Simulation summary

Q: What does transition-state theory on rev-vdW-DF2//r²SCAN+rVV10 (no better than guessing on published processes) give for the initial uptake of bis(cyclopentadienyl)ruthenium after the inhibitor pyridine (100 Pa; a layer with a one-molecule gap in each cell wherever it stays) on bare Cu(111) against SiOCH (modelled by methylated amorphous SiO₂ with 2.8 Si-CH₃ and 1.4 OH per nm²) (at 10 Pa precursor) (remark: this method missed its lab check on sticking probabilities; first steps on ideal surfaces, not a film's selectivity; one patch of a glass that a learned potential made; the slab may have a lower form; this approach missed its lab check on selectivity; uptake on Cu(111) is rough; uptake on SiOCH may be too low)?
A: The log10(R_Cu(111)/R_SiOCH) for uptake at 150 °C is 14.1, the log10(R_Cu(111)/R_SiOCH) for uptake at 250 °C is 10.6 and the log10(R_Cu(111)/R_SiOCH) for uptake at 350 °C is 8.5.